DFT results

the gas-phase dissociative electron attachment e⁻ + Ti(OtBu) → Ti + OtBu⁻ was studied in PBE0-D3(BJ)//ωB97X-D3(BJ) (remark: not checked against measurements; a ground state's spin is unsure), where its reaction threshold energy from thermochemistry at 0 K equals 2.39 eV. Within r2SCAN meta-GGA, an O atom (bonded to 1 In and 1 Ga; 3.89 Å from the defect) at an O vacancy (charge +2; the missing O was bonded to 2 In and 2 Ga; nearest metals Ga at 2.3 Å, In at 2.3 Å, Ga at 2.6 Å, In at 2.6 Å and In at 3.4 Å) in a-InGaZnO (In:Ga:Zn = 4:2:3) (remark: such values missed their lab check; a learned potential made the glass; the sign means little, as η is near 1) is found to have a C_Q (e²qQ/h) of ¹⁷O of -5.26 MHz and an asymmetry parameter of the nuclear quadrupole interaction of 1. Within DFT (PBEsol), SrCuP in P63/mmc (r2SCAN structure) (remark: it has a gap, or nearly one, in some functional, so may be no metal) is found to have a Fermi velocity averaged over the Fermi surface of 3.81 ×10⁵ m/s. the monoclinic (P21/c) phase of HfO$_2$ doped with Zr at 25% of cation sites in a planar arrangement filling adjacent cation layers in sequence, perpendicular to the polar phase's c axis (stress-free, Hf24Zr8O64 cell) was studied in r²SCAN+rVV10, where its β equals 99.2 ° and its cell volume normalised by the number of cation sites equals 34.44 Å³.